Computed values

formula	symmetry	case	lab value	method	remark	result
rocksalt ScN	-	-	-	GGA-PBE	-	average DOS within approximately ±0.2 eV of the Fermi level 0.020 states/eV per atom
HfZrCO	R3m	-	-	r²SCAN	-	average DOS within approximately ±0.2 eV of the Fermi level 0.264 states/eV per atom; mean Fermi speed 7.065 10⁵ m/s
ZnSiP2	R3m	(11-20) surface, 5.7 Å film	-	GGA-PBEsol	-	average DOS within approximately ±0.2 eV of the Fermi level 0.351 states/eV per atom
hexagonal Mo3CrN4(11-20) surface	P-6m2	thickness t = 7.0 Å	-	r²SCAN	doubtful	average DOS within approximately ±0.2 eV of the Fermi level 0.546 states/eV per atom
L12 Ni3Mn	Pm-3m	-	ordered moment = 3.18 μB (powder, for Mn, ordered, W = 0.905, neutron diffraction)	GGA-PBEsol	-	average DOS within approximately ±0.2 eV of the Fermi level 1.078 states/eV per atom; mean Fermi speed 2.505 10⁵ m/s; spin polarization near the Fermi level 9.88 %; largest local magnetic moment (spin contribution) 3.002 μB
delta1-MoN(11-20) surface	-	thickness t = 7.1 Å	-	DFT-LDA	-	average DOS within approximately ±0.2 eV of the Fermi level 0.650 states/eV per atom
1T-TaS2	P-3m1	two-dimensional structure, 4 layers thick	-	PBE+D3(BJ)	-	average DOS within approximately ±0.2 eV of the Fermi level 0.478 states/eV per atom
rock-salt YBi	Fm-3m	(001) surface, 18.7 Å film	-	WC	-	average DOS within approximately ±0.2 eV of the Fermi level 0.132 states/eV per atom
AuAg	Pmmn	-	-	GGA-PBEsol	-	average DOS within approximately ±0.2 eV of the Fermi level 0.297 states/eV per atom
TiSnTaS6	R3	-	-	r2SCAN+D3(BJ)	-	average DOS within approximately ±0.2 eV of the Fermi level 0.195 states/eV per atom
cubic CoCu2	Fm-3m	-	-	GGA-PBEsol	-	average DOS within approximately ±0.2 eV of the Fermi level 1.780 states/eV per atom; mean Fermi speed 1.564 10⁵ m/s; spin polarization near the Fermi level -79.92 %; largest local magnetic moment (spin contribution) 1.512 μB; c11 138.3 GPa; c12 138.7 GPa
tetragonal Zr3CN2	I4/mmm	-	-	GGA-PBEsol	-	average DOS within approximately ±0.2 eV of the Fermi level 0.274 states/eV per atom
Ni3N	P6322	(11-20) surface, 11.5 Å film	-	GGA-PBE	-	average DOS within approximately ±0.2 eV of the Fermi level 0.721 states/eV per atom
2H-NbS2	P63/mmc	two-dimensional structure, 2 layers thick	-	DFT-LDA	-	average DOS within approximately ±0.2 eV of the Fermi level 0.849 states/eV per atom
tetragonal LaC2	I4/mmm	(001) surface, 19.6 Å film	-	PBE+D3(BJ)	-	average DOS within approximately ±0.2 eV of the Fermi level 0.329 states/eV per atom
orthorhombic NiGe(001) surface	Pnma	thickness t = 8.6 Å	-	DFT-LDA	-	average DOS within approximately ±0.2 eV of the Fermi level 0.492 states/eV per atom
tetragonal LaPd2Sb2(100) surface	P4/nmm	thickness t = 6.9 Å	-	DFT-LDA	-	average DOS within approximately ±0.2 eV of the Fermi level 0.507 states/eV per atom
tetragonal LiAl3	I4/mmm	-	-	GGA-PBE	-	average DOS within approximately ±0.2 eV of the Fermi level 0.333 states/eV per atom; mean Fermi speed 11.06 10⁵ m/s
TiGa3	-	thin (100)-oriented layer, around 8 Å in thickness	-	r²SCAN	-	average DOS within approximately ±0.2 eV of the Fermi level 0.645 states/eV per atom
cubic ScTaFe2(110) surface	Fm-3m	thickness t = 4.3 Å	-	GGA-PBEsol	doubtful	average DOS within approximately ±0.2 eV of the Fermi level 1.460 states/eV per atom
Cu	-	thin (001)-oriented layer, thickness ≈ 7 Å, Sn substituted for the outermost Cu	-	r2SCAN+D3(BJ)	-	average DOS within approximately ±0.2 eV of the Fermi level 0.276 states/eV per atom
Cs	P63/mmc	(0001) surface, 8.8 Å film	-	DFT-LDA	-	average DOS within approximately ±0.2 eV of the Fermi level 1.018 states/eV per atom
trigonal WMo2(10-10) surface	P-3m1	thickness t = 3.8 Å	-	r²SCAN	-	average DOS within approximately ±0.2 eV of the Fermi level 0.938 states/eV per atom
NiFe	-	(101) film, about 10 Å thick ({111} on the underlying cubic axes), with Ru for the outermost Fe	-	r²SCAN	-	average DOS within approximately ±0.2 eV of the Fermi level 0.679 states/eV per atom; spin polarization near the Fermi level -30.38 %; largest local magnetic moment (spin contribution) 3.082 μB
rhombohedral Au2CuSn3(11-20) surface	R-3c	thickness t = 3.7 Å	-	GGA-PBE	-	average DOS within approximately ±0.2 eV of the Fermi level 0.622 states/eV per atom
monoclinic CoNiSi4(100) surface	C2/m	thickness t = 6.2 Å	-	r2SCAN+rVV10	doubtful: the k-mesh, or the interpolation on it, may be too coarse	average DOS within approximately ±0.2 eV of the Fermi level 0.222 states/eV per atom
tetragonal MoGeSi(100) surface	I4mm	thickness t = 8.1 Å	-	GGA-PBEsol	-	average DOS within approximately ±0.2 eV of the Fermi level 0.638 states/eV per atom
monoclinic NbW3Ti2C6(010) surface	C2/m	thickness t = 4.6 Å	-	GGA-PBE	-	average DOS within approximately ±0.2 eV of the Fermi level 0.511 states/eV per atom
monoclinic TiTaSi4(010) surface	P21/m	thickness t = 7.1 Å	-	RPBE	-	average DOS within approximately ±0.2 eV of the Fermi level 0.398 states/eV per atom
cubic Li3In(110) surface	Fm-3m	thickness t = 7.0 Å	-	GGA-PBE	doubtful	average DOS within approximately ±0.2 eV of the Fermi level 0.434 states/eV per atom
Cu2Al3	P-3m1	(10-10) surface, 14.4 Å film	-	GGA-PBEsol	-	average DOS within approximately ±0.2 eV of the Fermi level 0.322 states/eV per atom
orthorhombic Co2P(001) surface	-	thickness t = 9.8 Å	-	GGA-PBEsol	-	average DOS within approximately ±0.2 eV of the Fermi level 1.233 states/eV per atom